Computed values

chlorinated monoclinic HfO2(-111) surface with 2.3 terminal and 6.9 bridging Cl atoms per nm², reaction Cl* + MoF6 → F* + MoF5Cl, cell footprint 1.31 nm²; rev-vdW-DF2//r2SCAN+rVV10 (remark: not checked against measurements; includes the strain of a crowded layer); reaction energy (from the separated reactants to the adsorbed products): -0.32 eV; reaction energy (from the separated reactants to the separated products): -0.02 eV; desorption energy of the gaseous product: 0.30 eV